compound, system, functional, remark, "trap energy E_T − E_V for the +2/+1 transition, with respect to the a-ZrO2 valence band [eV]"
O vacancy near the amorphous ZrO2/amorphous Al2O3 interface, 1.8 Å into the a-ZrO2 from interface 1, r2SCAN meta-GGA, one site in one model; the glass itself may hold the carrier; a lower structure may be missing; the same calculation in HSE06 missed its lab check, 3.66